First-principles data

We ran DFT-PBEsol on Co1 Cu2 Ni1 in R-3m, No. 166 (remark: without LO-TO splitting) and found that its maximum zone-center phonon frequency (no LO-TO splitting) is 293 cm^-1.

We ran DFT-r2SCAN on Co substituting for Fe (site 3 of 5) in Fe10O11 in P-1 (1 in 20) (remark: not the ground state) and found that its DOS near EF (about ±0.4 eV) is 0.321 states/eV per atom, its electron spin polarization in an energy window around EF is -99.94 %, its net spin magnetization integrated over the cell is 83 Bohr magnetons and its maximum atom-resolved spin moment is 3.797 Bohr magnetons.

When a substitutional arsenic impurity at the selenium site (AsSe) in Ge2 S1 Se1 in P3m1, No. 156 (1 in 9) is calculated with MACE-MPA-0 (machine-learned potential) (remark: doubtful: it includes the strain energy of another functional's geometry), the substitutional energy is 0.69 eV.

When Cd1 Cu6 Mg3 Si2 in P3m1, No. 156 is calculated with MACE-MPA-0 (machine-learned potential), the incompressibility is 95 GPa.

We ran r2SCAN+SOC on neutral interstitial platinum (Pt_i) in Ge1 Ir1 Pt1 in F-43m, No. 216 (24-atom cell, from the pure elements) and found that its ΔEf is 2.35 eV.

When a substitutional rhodium impurity at the cobalt site (RhCo) in L12 CoPt3 (1 in 8) is calculated with SevenNet-l3i5 (machine-learned potential), the substitutional energy is 0.23 eV.

We ran DFT-HSE06 on the (10-10) surface of Sr2CaAg3 in P-3m1 (13.9 Å film) and found that its calculated Eg is 0.00 eV.

We ran HSE06+D3 on a 2D form of Ga1 Sb1 Se2 Te1 in Pm, No. 6 (1 layer) and found that its calculated direct band gap is 1.492 eV.

When Ba2 Bi1 K1 O5 in Immm, No. 71 is calculated with vdW-DF2 (remark: doubtful), the harmonic average of the effective mass of holes over crystal directions is 1.855 m₀.

We ran r2SCAN+rVV10 on Ge2 Mg1 Pd1 Sr1 (100) in I-4m2, No. 119 (8.6 Å film) and found that its surface energy γ is 1.20 J/m^2.

We ran BLYP on the (100) surface of TaIr in Pmma (20.6 Å film) and found that its DOS near EF (about ±0.2 eV) is 0.673 states/eV per atom.

When a substitutional potassium impurity at the strontium site (KSr) in H2 O2 Sr1 in Pnma, No. 62 (1 in 8) is calculated with rSCAN, the net spin magnetization integrated over the cell is 1 Bohr magnetons and the maximum atom-resolved spin moment is 0.199 Bohr magnetons.

We ran PET-OMat-S+D3(BJ) (machine-learned potential) on a substitutional antimony impurity at the phosphorus site (SbP) in F2 O6 P2 Ti1 in P-3, No. 147 (1 in 6) and found that its substitutional energy is 4.53 eV.

We ran DFT-PBEsol on Al4 Co1 Ni2 Ru1 in Pmm2, No. 25 and found that its volume is 12.0 Å³ per atom.

We ran DFT-r2SCAN on the (010) surface of Ga2GeO5 in Cmcm (9.8 Å film) and found that its electron affinity is 5.26 eV.

When In3 Mg2 S8 Ti1 in R-3m, No. 166 is calculated with DFT-r2SCAN, the DOS near EF (about ±0.4 eV) is 0.115 states/eV per atom, the electron spin polarization in an energy window around EF is 90.85 % and the maximum atom-resolved spin moment is 0.821 Bohr magnetons.